DFT results

formula  method  remark  result
cubic Laves phase YRh2(111)/orthorhombic TcP3(100) interface  r²SCAN+rVV10  this method failed a lab check: work of separation  work of separation W_sep 3.14 J/m2
two-layer AlOCl slab  r²SCAN+rVV10  -  ideal work of separation 0.231 J/m2; shear stiffness Ks 18.7 GPa/nm; interlayer gap between outermost atomic planes 2.811 Å
Re(0001)–Sr-terminated SrSnO3(010) interface  r²SCAN+rVV10  this method failed a lab check: a work of adhesion's change between two substrates  work of separation W_sep 0.96 J/m2; work of adhesion (limited to the metal's work of cohesion) 0.96 J/m2; contact angle 134 °
Fm-3m Li2O(111) on R-3c PrAlO3(0001)  r²SCAN+rVV10  -  work of separation W_sep 0.94 J/m2; minimum atom–atom distance between film and substrate 1.89 Å; interface dipole -0.58 eV
trigonal SrZn2P2(0001)/α-Li2O(111) interface  r²SCAN+rVV10  -  work of separation W_sep 0.67 J/m2; minimum atom–atom distance between film and substrate 2.05 Å; interface dipole 2.64 eV
Nowotny–Juza LiZnN(110)/cubic ZnTe(110) interface  r²SCAN+rVV10  -  work of separation W_sep 0.89 J/m2; minimum atom–atom distance between film and substrate 1.93 Å; interface dipole -1.07 eV
Ni(001)–MgSiN2(010) interface  r²SCAN+rVV10  this method failed its lab check  work of separation W_sep 2.31 J/m2; work of adhesion (limited to the metal's work of cohesion) 2.31 J/m2; contact angle 102 °
marcasite-type OsSb2(110)/hexagonal MoTe2(0001) interface  r²SCAN+rVV10  -  work of separation W_sep 0.41 J/m2; minimum atom–atom distance between film and substrate 3.50 Å; interface dipole -0.09 eV
Ga(010) on GaN(10−10) (wurtzite structure)  r²SCAN+rVV10  this method failed its lab check  work of separation W_sep 1.95 J/m2; work of adhesion (limited to the metal's work of cohesion) 1.95 J/m2; contact angle 61 °
CuZn(110)–ThO2(111) interface  r²SCAN+rVV10  this method failed a lab check: a work of adhesion's change between two substrates  work of separation W_sep 0.75 J/m2; work of adhesion (limited to the metal's work of cohesion) 0.75 J/m2; contact angle 122 °
hexagonal WN(10-12)/tetragonal BaWO4(001) interface  r²SCAN+rVV10  this method failed a lab check: work of separation  work of separation W_sep 2.13 J/m2
cubic RhSi(100)/sillenite-type Bi12SiO20(100) interface  r²SCAN+rVV10  this method failed a lab check: work of separation  work of separation W_sep 1.30 J/m2
face-centered cubic Pt(111)/cubic Ir(111) interface  r²SCAN+rVV10  -  work of separation W_sep 4.73 J/m2; minimum atom–atom distance between film and substrate 2.74 Å; work function of Pt minus that of Ir 0.13 eV
Au(001)–OsB2(110) interface  r²SCAN+rVV10  -  work of separation W_sep 2.78 J/m2; work of adhesion (limited to the metal's work of cohesion) 2.78 J/m2; contact angle 4 °; interfacial spacing d 1.98 Å
body-centered cubic W(110)/antifluorite Ir2P(110) interface  r²SCAN+rVV10  -  work of separation W_sep 5.30 J/m2; minimum atom–atom distance between film and substrate 2.58 Å; work function of W minus that of Ir2P -0.20 eV
zircon-type TaBO4(100)/cubic ZrO2(111) interface  r²SCAN+rVV10  -  work of separation W_sep 1.34 J/m2; minimum atom–atom distance between film and substrate 1.87 Å; interface dipole 1.39 eV
hexagonal TiB2(0001)/rhombohedral Ti5Al2C3(0001) interface  r²SCAN+rVV10  -  work of separation W_sep 8.42 J/m2; minimum atom–atom distance between film and substrate 2.42 Å; work function of TiB2 minus that of Ti5Al2C3 1.37 eV
rhombohedral KPrO2(10-14)/cubic FeSi(110) interface  r²SCAN+rVV10  -  work of separation W_sep 1.04 J/m2; minimum atom–atom distance between film and substrate 1.66 Å; interface dipole -2.79 eV
rhombohedral Bi2Se3(0001)/hexagonal MoS2(0001) interface  r²SCAN+rVV10  -  work of separation W_sep 0.26 J/m2; minimum atom–atom distance between film and substrate 3.31 Å; interface dipole -0.05 eV
P6322 Ni3N(0001) on P-6m2 MoC(10-11)  r²SCAN+rVV10  -  work of separation W_sep 4.41 J/m2; minimum atom–atom distance between film and substrate 2.00 Å; work function of Ni3N minus that of MoC 1.47 eV
cubic VFeSb(110)/cubic InP(110) interface  r²SCAN+rVV10  -  work of separation W_sep 2.39 J/m2; minimum atom–atom distance between film and substrate 2.19 Å; interface dipole -0.08 eV
Cr(110)–Hf-terminated HfB2(0001) interface  r²SCAN+rVV10  -  work of separation W_sep 4.86 J/m2; work of adhesion (limited to the metal's work of cohesion) 4.86 J/m2; contact angle 57 °; interfacial spacing d 2.50 Å
rhombohedral LaAlO3(10-14)/α-CaF2(110) interface  r²SCAN+rVV10  -  work of separation W_sep 1.06 J/m2; minimum atom–atom distance between film and substrate 2.27 Å; interface dipole 1.61 eV
rhombohedral Ti2O3(0001)/trigonal Pr2O2S(0001) interface  r²SCAN+rVV10  this method failed a lab check: work of separation  work of separation W_sep 1.11 J/m2